At the r²SCAN+rVV10 level, ordered Ta<sub>0.5</sub>Nb<sub>0.5</sub>As<sub>0.5</sub>P<sub>0.5</sub> (Imm2) shows an average Fermi velocity of 3.510 10⁵ m/s.
According to DFT-PBEsol, Ba<sub>2</sub>CaWSe<sub>6</sub> (I4/m) has a calculated band gap of 0.00 eV.